At the r2SCAN meta-GGA level, cadmium selenide in F-43m (under uniaxial tension along [100], all other stress components relaxed) (remark: past the first instability in r2SCAN) shows a frequency of the softest non-translational phonon mode in a small supercell under 27.5% tensile strain (negative values denote imaginary modes) of 0.81 THz, a frequency of the softest non-translational phonon mode in a small supercell under 30% tensile strain (negative values denote imaginary modes) of 0.79 THz, a frequency of the softest non-translational phonon mode in a small supercell under 32.5% tensile strain (negative values denote imaginary modes) of 0.77 THz, a frequency of the softest non-translational phonon mode in a small supercell under 35% tensile strain (negative values denote imaginary modes) of -1.74 THz, a frequency of the softest non-translational phonon mode in a small supercell under 37.5% tensile strain (negative values denote imaginary modes) of -2.59 THz and a frequency of the softest non-translational phonon mode in a small supercell under 42.5% tensile strain (negative values denote imaginary modes) of -3.81 THz.

At the LAK on r²SCAN geometries level, an O atom (bonded to 1 In and 3 Zn; 2.81 Å from the defect) at an O vacancy with one H 3.9 Å away (charge -1; as H on metal; the missing O was bonded to 1 In and 3 Zn; the metals nearest to the vacant site are Zn at 1.5 Å, Zn at 1.7 Å, Zn at 1.8 Å, Zn at 2.6 Å and Zn at 2.9 Å) in a-In-Zn-O (cation ratio In:Zn = 1:3) (remark: such values missed their lab check; a learned potential made the glass; metals trap two of the electrons, and in HSE06 such forms are almost never as stable as charge +1) shows a nuclear quadrupole coupling constant C_Q of ¹⁷O of -1.40 MHz.

According to r²SCAN+rVV10, the band of the twist of SiH2 bonded to Ge and Si (mixed with the rock of SiH3 bonded to Si; wag of SiH2 bonded to Ge and Si; one mode per cell) at the reacting site after the step Si2H6(g) → Si2H5* + H* (at neighbouring atoms of two dimers in one row (bare Ge and bare Ge)) on bare germanium (001) surface with a 2×1 reconstruction (cell covering 2.6 square nanometres) (remark: not checked against measurements; the product may have lower forms) has an I_IR per cell (E ⊥ surface) of 6.4 km/mol.

At the LAK on r²SCAN geometries level, an O atom (bonded to 1 In and 4 Zn; to 1 In and 3 Zn without the defect; 2.95 Å from the defect) at interstitial H (charge +1; as a hydroxyl; nearest metals Zn at 2.4 Å, In at 2.5 Å, Zn at 2.5 Å, In at 2.6 Å and Zn at 2.7 Å) in non-crystalline In–Ga–Zn oxide with [In]:[Ga]:[Zn] = 1:1:4 (remark: such values missed their lab check; a learned potential made the glass; includes a lasting rearrangement of the glass) shows a nuclear quadrupole coupling constant C_Q of ¹⁷O of 2.33 MHz.